{"formula": "amorphous InGaZnO4 of low density (4.75 g/cm³)", "case": "O atom (bonded to 2 In, 1 Ga and 1 Zn; 3.72 Å from the defect) at interstitial H (charge +1; as a hydroxyl; nearest metals Zn at 2.4 Å, Ga at 2.5 Å, Ga at 2.6 Å, In at 2.8 Å and In at 3.0 Å)", "xc": "LAK on r2SCAN geometries", "remark": "such values missed their lab check; a learned potential made the glass; includes a lasting rearrangement of the glass", "electric quadrupole coupling constant C_Q of the O-17 nucleus [MHz]": -2.89}
{"formula": "amorphous indium gallium oxide with an atomic In:Ga ratio of 1:1", "case": "O atom (bonded to 2 In and 2 Ga at 1.91 to 2.16 Å), defect-free, quenched sample 3", "xc": "HSE06 on r2SCAN geometries", "remark": "such values missed their lab check; a learned potential made the glass", "electric quadrupole coupling constant C_Q of the O-17 nucleus [MHz]": 2.73}
{"formula": "amorphous mixed oxide of indium, gallium and zinc in the atomic proportions 2:1:2", "case": "O atom (bonded to 1 In and 2 Zn; to 2 In and 1 Zn without the defect; 3.91 Å from the defect) at an O vacancy holding one H (charge -1; as H on metal; the missing O was bonded to 1 In, 1 Ga and 1 Zn; nearest metals Ga at 1.8 Å, Zn at 2.0 Å, In at 2.5 Å, Zn at 3.0 Å and Zn at 3.3 Å)", "xc": "r2SCAN", "remark": "such values missed their lab check; a learned potential made the glass; it may ionize in a larger cell; metals trap two of the electrons, and in HSE06 such forms are almost never as stable as charge +1; includes a lasting rearrangement of the glass", "electric quadrupole coupling constant C_Q of the O-17 nucleus [MHz]": 3.75, "quadrupole asymmetry parameter η": 0.85}
{"formula": "In2O3 in the amorphous state", "case": "O atom (bonded to 4 In; 3.43 Å from the defect) at an O vacancy (charge 0; the missing O was bonded to 3 In; nearest metals In at 1.7 Å, In at 2.1 Å, In at 2.3 Å, In at 3.3 Å and In at 4.0 Å)", "xc": "LAK on r2SCAN geometries", "remark": "such values missed their lab check; a learned potential made the glass; the structure isn't a minimum in HSE06; it may ionize in a larger cell; the sign means little, as η is near 1", "electric quadrupole coupling constant C_Q of the O-17 nucleus [MHz]": -0.98}